{"compound": "zinc-blende silicon carbide", "system": "V_C–B_C, 3C polytype, charge 0, spin 1/2, about Cs symmetry", "method": "r2SCAN on HSE06 geometries", "combined contribution of all boron atoms to the net spin magnetisation [electrons]": 0.00, "combined contribution of all carbon atoms to the net spin magnetisation [electrons]": 0.30, "combined contribution of all silicon atoms to the net spin magnetisation [electrons]": 0.69}
{"compound": "MgO", "space_group": "Fm-3m", "system": "B on Mg's site next to a vacancy of Mg, charge 0, spin 1/2, about Cs symmetry", "method": "PBEsol on HSE06 geometries", "remark": "HSE06, which gave the structure, may spread the hole too far", "combined contribution of all boron atoms to the net spin magnetisation [electrons]": 0.00, "combined contribution of all magnesium atoms to the net spin magnetisation [electrons]": -0.01, "combined contribution of all oxygen atoms to the net spin magnetisation [electrons]": 1.01}
{"compound": "hexagonal boron nitride", "system": "H_i–Mg_B, at the measured lattice, charge +1, spin 1/2, about C1 symmetry", "method": "PBEsol on HSE06 geometries", "combined contribution of all boron atoms to the net spin magnetisation [electrons]": 0.05, "combined contribution of all hydrogen atoms to the net spin magnetisation [electrons]": 0.01, "combined contribution of all magnesium atoms to the net spin magnetisation [electrons]": 0.00, "combined contribution of all nitrogen atoms to the net spin magnetisation [electrons]": 0.94}
{"compound": "hafnon (hafnium orthosilicate)", "system": "V_O–B_Si, charge 0, spin 1/2, about Cs symmetry", "method": "DD-PBE0 on HSE06 geometries", "combined contribution of all boron atoms to the net spin magnetisation [electrons]": 0.07, "combined contribution of all hafnium atoms to the net spin magnetisation [electrons]": 0.60, "combined contribution of all oxygen atoms to the net spin magnetisation [electrons]": 0.31, "combined contribution of all silicon atoms to the net spin magnetisation [electrons]": 0.01}
{"compound": "gallium(III) nitride (GaN)", "system": "Fe_Ga–B_Ga, charge -1, spin 2, about C1 symmetry", "method": "PBEsol on HSE06 geometries", "combined contribution of all boron atoms to the net spin magnetisation [electrons]": 0.01, "combined contribution of all iron atoms to the net spin magnetisation [electrons]": 3.42, "combined contribution of all gallium atoms to the net spin magnetisation [electrons]": 0.11, "combined contribution of all nitrogen atoms to the net spin magnetisation [electrons]": 0.46}